Calculated properties

## Ca2Rh3As [R-3m, no. 166], neutral As vacancy defect (VAs), periodic cell with 24 atoms
r2SCAN+D3(BJ)-ATM results
density of states within about 0.4 eV of the Fermi energy: 0.537 states/eV per atom

## CaPtSi [Pnma]
r2SCAN+SOC results
density of states within about 0.4 eV of the Fermi energy: 0.410 states/eV per atom

## PdAgS4 [P2/c]
r²SCAN results
density of states within about 0.4 eV of the Fermi energy: 0.512 states/eV per atom

## D03 Fe3Ga
PBEsol+SOC results
density of states within about 0.4 eV of the Fermi energy: 0.983 states/eV per atom
largest local spin magnetic moment μ_spin: 2.413 μB
maximum absolute m_orb over all atomic sites: 0.081 μB
measured: ordered moment 1.5 μB (for Fe, 298 K, site A)

## Si2CGe [Pmc2_1, no. 26], neutral C vacancy defect (VC) (site 2 of 2), periodic cell with 32 atoms
GFN1-xTB (tight binding) results
density of states within about 0.4 eV of the Fermi energy: 0.183 states/eV per atom

## Cs2AgPbBrCl5 [I4, no. 79]
r²SCAN results
density of states within about 0.4 eV of the Fermi energy: 0.151 states/eV per atom
Hill-averaged shear modulus GH: 11.55 GPa
Young's modulus E in the Hill approximation: 30.68 GPa
highest Γ-point phonon frequency of the simulation cell: 231.1 cm⁻¹
Cs2AgPbCl6–Cs2AgPbBr6 mixing energy (I4/m endmembers as reference): 3.037 meV/atom
ν (Hill average): 0.328

## CoPd7 [Fm-3m, no. 225], substitutional Zn impurity at the Pd site (ZnPd) (next to 2 Co and 10 Pd), on 1 of 28 sublattice sites
HSE results
density of states within about 0.4 eV of the Fermi energy: 0.473 states/eV per atom
spin polarization around the Fermi energy: -58.86 %
total spin moment ms of the cell: 18.62 μB
largest local spin magnetic moment μ_spin: 2.613 μB

## Ba2MgAg2 [P4/mbm, no. 127], substitutional Ca impurity at the Mg site (CaMg), on 1 of 6 sublattice sites
mBEEF results
density of states within about 0.4 eV of the Fermi energy: 0.702 states/eV per atom

## Hf2VN2 [C2/m, no. 12]
optB88-vdW results
density of states within about 0.4 eV of the Fermi energy: 0.440 states/eV per atom

## Hf3Rh4In [R-3m], neutral Hf vacancy (14-fold site), 32-atom cell
r2SCAN+rVV10 results
density of states within about 0.4 eV of the Fermi energy: 0.627 states/eV per atom

## NbIr3 [Pm-3m], Re substituting for Nb, 1 in 8
r²SCAN results
density of states within about 0.4 eV of the Fermi energy: 0.432 states/eV per atom

## Ta2CoAl3 [R-3m, no. 166], neutral Co vacancy defect (VCo), periodic cell with 24 atoms
HSE results
density of states within about 0.4 eV of the Fermi energy: 0.531 states/eV per atom

## alpha-NbPd3
mBEEF results
density of states within about 0.4 eV of the Fermi energy: 0.470 states/eV per atom

## Fe6Ga4Si3Ge5 [Amm2, no. 38]
GGA-PBEsol results
density of states within about 0.4 eV of the Fermi energy: 0.431 states/eV per atom
Fe3Ga2Si4–Fe3Ga2Ge4 mixing energy (Cmcm endmembers as reference): 7.195 meV/atom

## AlB2-type chromium diboride, substitutional Al impurity at the Cr site (AlCr), with 25% aluminum
PBEsol+SOC results
density of states within about 0.4 eV of the Fermi energy: 0.497 states/eV per atom
total spin moment ms of the cell: 3.563 μB
largest local spin magnetic moment μ_spin: 1.225 μB
maximum absolute m_orb over all atomic sites: 0.018 μB

## Ru2Cu7Al3 [P3m1, no. 156], substitutional Zn impurity at the Cu site (ZnCu) (next to 4 Al and 10 Cu), with 3.57% zinc
GGA-PBEsol results
density of states within about 0.4 eV of the Fermi energy: 0.508 states/eV per atom

## Fe6ZnGe [P4/mmm, no. 123]
BEEF-vdW results
density of states within about 0.4 eV of the Fermi energy: 0.631 states/eV per atom
spin polarization around the Fermi energy: -35.19 %
largest local spin magnetic moment μ_spin: 2.468 μB

## Pt3Ni4Ge4 [P3m1, no. 156]
HSEsol results
density of states within about 0.4 eV of the Fermi energy: 0.314 states/eV per atom

## Mn3Fe4 [R3m]
r²SCAN results
remark: not the ground state; doubtful: the cells may be in different spin or electronic states, so their differences needn't come from the stated change
density of states within about 0.4 eV of the Fermi energy: 0.892 states/eV per atom

## Y2Hf3Zn2 [R3m, no. 160]
HISS results
density of states within about 0.4 eV of the Fermi energy: 0.519 states/eV per atom

## Ta2Se [P4/nmm], Au substituting for Ta (14-fold site), 1 in 16
r²SCAN results
density of states within about 0.4 eV of the Fermi energy: 0.566 states/eV per atom

## Sr2In2Al [C2/m, no. 12]
HSE results
density of states within about 0.4 eV of the Fermi energy: 0.388 states/eV per atom

## Sr6RhGa2 [P31m, no. 157], substitutional In impurity at the Ga site (InGa), on 1 of 6 sublattice sites
GGA-PBEsol results
density of states within about 0.4 eV of the Fermi energy: 0.758 states/eV per atom

## TaMo [P4mm], neutral Mo vacancy (next to 9 Mo and 5 Ta), 24-atom cell
HSE results
density of states within about 0.4 eV of the Fermi energy: 0.729 states/eV per atom